DFT results

formula & system & functional & remark & result \\
\hline
free-standing ($\bar{1}$11) slab of monoclinic (P21/c) HfO$_{2}$ with 5 cation layers & with 3 HCl taken up on each face per 44 Å² cell & r2SCAN+rVV10 & not checked against measurements & cation sublattice layer spacing L1–L2 (L1 at the surface, both faces averaged) 3.141 angstrom; cation sublattice layer spacing L2–L3 (L1 at the surface, both faces averaged) 3.146 angstrom \\
a free-standing (112) film of 8 cation layers cut from tetragonal (P42/nmc) ZrO2 & indexed on a 3.6 × 3.6 × 5.2 Å cell, with 1 × (O replaced by 2 Cl) on each face per 37 Å² cell & r2SCAN+rVV10 & not checked against measurements; it may have no barrier to the lower form; only metastable & cation sublattice layer spacing L1–L2 (L1 at the surface, both faces averaged) 1.621 angstrom; cation sublattice layer spacing L2–L3 (L1 at the surface, both faces averaged) 1.942 angstrom; cation sublattice layer spacing L3–L4 (L1 at the surface, both faces averaged) 1.784 angstrom; cation sublattice layer spacing L4–L5 (L1 at the surface, both faces averaged) 1.849 angstrom \\
free-standing Hf$_{0.5}$Zr$_{0.5}$O$_{2}$ slab (parent phase: polar orthorhombic Pca21, orientation: (101), cation layers: 8) & polar axis c, Hf and Zr in alternate planes, with 4 H2O taken up on each face and 1 × (H⁺ taken off on the positive face and H⁺ added on the negative face) per 37 Å² cell & r2SCAN+rVV10 & not checked against measurements & out-of-plane distance between metal-ion layers 1 and 2, numbered from the positively poled face 1.847 angstrom; out-of-plane distance between metal-ion layers 2 and 3, numbered from the positively poled face 1.770 angstrom; out-of-plane distance between metal-ion layers 3 and 4, numbered from the positively poled face 1.855 angstrom; out-of-plane distance between metal-ion layers 4 and 5, numbered from the positively poled face 1.803 angstrom; out-of-plane distance between metal-ion layers 5 and 6, numbered from the positively poled face 1.821 angstrom; out-of-plane distance between metal-ion layers 6 and 7, numbered from the positively poled face 1.817 angstrom \\